formula	space group	theory	result
MgPd5Hg2	I4/mmm, No. 139	HSE06 hybrid DFT	density of electronic states g(E) within roughly 0.2 eV on either side of the Fermi level 0.131 states/eV per atom
CrMoC2	P-6m2, No. 187	HSEsol	atomic volume 9.0 Å³/atom